Task: estimate the r²SCAN result for monoclinic Li2MgTiO4 (space group C2, monoclinic).
Answer: high-frequency dielectric constant ε_∞ (r2SCAN) 4.32

Task: estimate the r²SCAN result for orthorhombic CuCdAlS3 (space group C2221, orthorhombic).
Answer: high-frequency dielectric constant ε_∞ (r2SCAN) 5.94

Q: What does r²SCAN give for YBiV2O8 (space group I-4m2)?
A: The high-frequency dielectric constant ε_∞ (r2SCAN) is 4.66.

Q: What does r²SCAN give for LiGaS2 (space group Pna21)?
A: The high-frequency dielectric constant ε_∞ (r2SCAN) is 4.54.

Task: estimate the r²SCAN result for α-CuVO3 (space group R-3, rhombohedral).
Answer: high-frequency dielectric constant ε_∞ (r2SCAN) 12.49